First-principles data

monoclinic ScNa2SbS4 (P2/m) was studied in PBEsol, where its mean separation ⟨d⟩ between sulfur and its 6 closest neighbors equals 2.767 Å.
monoclinic Pb7MgS8 (C2/m) was studied in r2SCAN, where its mean separation ⟨d⟩ between sulfur and its 6 closest neighbors equals 2.952 Å.
orthorhombic Ca2Sr2SO3 (Imm2) was studied in HSE06, where its mean separation ⟨d⟩ between sulfur and its 6 closest neighbors equals 2.714 Å.
Within HSE06, orthorhombic CdPb4Te2S3 (Immm) is found to have a mean separation ⟨d⟩ between sulfur and its 6 closest neighbors of 3.030 Å.
Within HSE06, orthorhombic ordered BaSe0.6S0.2Te0.2 (Imm2) is found to have a mean separation ⟨d⟩ between sulfur and its 6 closest neighbors of 3.290 Å.
Within r2SCAN, orthorhombic La4SbSeS2 (Pmmm) is found to have a mean separation ⟨d⟩ between sulfur and its 6 closest neighbors of 3.066 Å.
triclinic Ge6TeSe2S3 (P1) was studied in PBEsol, where its mean separation ⟨d⟩ between sulfur and its 6 closest neighbors equals 2.761 Å.
Sc6As4TeS (C2/m) was studied in r2SCAN, where its mean separation ⟨d⟩ between sulfur and its 6 closest neighbors equals 2.720 Å and its mean separation ⟨d⟩ between tellurium and its 6 closest neighbors equals 2.895 Å.